DFT results

- low-density a-InGaZnO<sub>4</sub> (ρ = 5.24 g/cm³), O atom (neighbours Ga at 1.80 Å (which has 4 O), Ga at 1.94 Å (5 O), Zn at 1.99 Å (3 O); 3.05 Å from the defect) at interstitial H (charge -1; as H on metal; nearest metals Zn at 1.7 Å, Zn at 1.8 Å, Zn at 3.5 Å, Ga at 3.6 Å and In at 3.7 Å): r2SCAN ΔSCF (remark: not checked against measurements; a learned potential made the glass; usually not the lowest form at this charge; includes a lasting rearrangement of the glass; without the cell's charged background, about 0.2 eV higher per unit of positive charge) O 1s chemical shift in binding energy, referenced to the average of all O sites in the defect-free film -0.26 eV